Calculated properties

PBEsol at r2SCAN's lattice gives Be on Al's site in alpha-Al2O3 (R-3c) (charge +1, C1 but nearly C3 symmetry) an average distance between the defect Be atom and 3 neighboring O atoms of 1.593 Å.

RPBE at r2SCAN's lattice gives the (Be$_{\mathrm{Ga}}$–Cl$_{\mathrm{O}}$) defect complex in β-Ga$_2$O$_3$ (charge 0, at a 4-fold site of Ga and a 3-fold site of O, Cs symmetry) an average distance between the defect Be atom and 3 neighboring O atoms of 1.601 Å.